First-principles data

At the HSE06 hybrid DFT level, V3K3O8 in P-3m1 shows a calculated bandgap energy of 2.77 eV.
According to r2SCAN meta-GGA, Al2Co3Fe in P4/mmm has a net magnetization of 0.87 Bohr magnetons per atom.
According to HSE06 hybrid DFT, NiY2RaO5 in Immm has a calculated direct gap E_g^dir of 4.13 eV.
At the HSE06 hybrid DFT level, Mg2HgZn2S5 in I-4m2 shows a calculated direct gap E_g^dir of 2.72 eV.
At the r2SCAN+rVV10 level, BiClF2 in P21/m shows an E_f of -2.18 eV per atom.
At the r2SCAN meta-GGA level, Rh4Mg3B2 in Cmmm shows an E_f of -0.40 eV per atom.
According to r2SCAN+rVV10, MnMg4S5 in I-4 has a shear modulus G of 20 GPa and an elastic modulus of 54 GPa.
According to Ziman's formula (on r2SCAN's electron-phonon coupling, with PBEsol's spin-orbit correction), AuTc5Zr6 in P-3m1 (spin-orbit: if heavy) has a temperature coefficient of the phonon-limited resistivity at room temperature (r2SCAN, with any spin-orbit correction) of 0.365 % per K.
According to r2SCAN meta-GGA, Sc4SiTe3 in P2/c has a Drude plasma frequency calculated with r2SCAN of 2.79 eV, a r2SCAN square-wire resistivity ρ (w = 8 nm, T = 300 K) of 49.1 micro-ohm cm, a phonon contribution to the resistivity at 77 K (Ziman formula, r2SCAN meta-GGA) of 5.28 micro-ohm cm, a Drude relaxation time at room temperature (r2SCAN) of 17.7 fs, a phonon-limited temperature coefficient of resistivity α (300 K) of 0.369 % per K and a ratio of the largest to the smallest principal resistivity calculated with r2SCAN of 2.33.
At the HSE06 hybrid DFT level, Zn2SeS in P-4m2 shows a volume of 21.5 Å^3/atom.
At the r2SCAN meta-GGA level, Ag2ZnSnTe4 in I-4 shows a κ_L along c at room temperature (r2SCAN-BTE) of 1.70 W/mK.
At the Boltzmann equation in r2SCAN+rVV10 level, Ga5As3Te3 in Pmm2 shows a Wigner coherence term as a fraction of the total lattice thermal conductivity at room temperature (r2SCAN, Boltzmann transport) of 0.97 % and a mean fractional phonon linewidth at room temperature from r²SCAN Boltzmann transport calculations of 0.72 %.
At the r2SCAN meta-GGA level, Sc4GeN3 in P6_3/mmc shows a B_0 of 162 GPa.
At the r2SCANh level, SmSbO4 in P2_1/c (remark: 4f moments left out) shows a net magnetization of 0.00 Bohr magnetons per atom.
At the HSE06 hybrid DFT level, GaZnAsS in R3m shows a calculated bandgap energy of 1.98 eV.
At the DFT (PBEsol) level, the (110) surface of RuSi2 in Cmce shows a specific surface energy of 1.69 J/m^2.
At the r2SCAN+rVV10 level, AgZnInSe3 in Cm shows a highest Γ-point phonon frequency without LO–TO splitting of 234 cm^-1, a strongest IR peak wavenumber of 209 cm^-1, an IR intensity ratio I_max/ΣI of 25 %, an I_IR of the most intense line of 237 km/mol per formula unit and a total IR intensity per unit volume of 6.08 km/mol per Å³.
According to Boltzmann equation in r2SCAN, with Hf's mass set to 91.2, Hf3SiO8 in P-43m (temperature: 300, mass of: Hf, mass: 91.2) has a wave-like tunneling fraction of the lattice thermal conductivity at room temperature from the Boltzmann transport equation in r2SCAN with the mass of one element altered of 7.86 %, a r2SCAN BTE 4ph share of heat-carrying phonon scattering at room temperature with mass substitution on one element of 8.6 %, a phonon mean free path at 50% cumulative lattice thermal conductivity at room temperature (BTE, r2SCAN, one element's mass changed) of 15.0 nm, a κ_ph,a (300 K, r2SCAN BTE, modified mass for one atomic species) of 6.33 W/mK, a κ_L along b at room temperature (r2SCAN, phonon BTE, modified mass for one element) of 6.33 W/mK and a lattice thermal conductivity along the c axis at room temperature (BTE, r2SCAN, one element's mass modified) of 6.33 W/mK.
At the G₀W₀@r2SCAN level, spinel Sc2CdSe4 (start: r²SCAN) shows a min. E_g^dir (G0W0, r2SCAN start) of 1.85 eV and a minimum direct gap minus fundamental gap from G0W0 on top of r2SCAN of 0.00 eV.
At the r2SCAN+rVV10 level, the (011) surface of Ag2ZnSiO4 in Pc shows a specific surface energy of 0.89 J/m^2.
At the G₀W₀@r2SCAN level, beta-Ga2O3 (start: r²SCAN) shows a min. E_g^dir (G0W0, r2SCAN start) of 5.04 eV and a minimum direct gap minus fundamental gap from G0W0 on top of r2SCAN of 0.09 eV. In experiments on Ga2O3 (C2/m), the smallest direct gap is 4.9 eV (β, ARPES).
At the HSE06 hybrid DFT level, InYS3 in Pnma shows a calculated bandgap energy of 1.95 eV.
At the r2SCAN meta-GGA level, Rh3Zn4 in I4/mmm shows a density ρ of 10.13 g/cm3, a ΔE vs. competing phases of 41 meV atom⁻¹, a cohesion energy of 3.58 eV per atom and a DOS at E_F of 0.43 per eV per atom.
According to DFT (PBEsol), GaBiTeO6(0001) in P312 (remark: may be polar) has a specific surface energy of 1.92 J/m^2.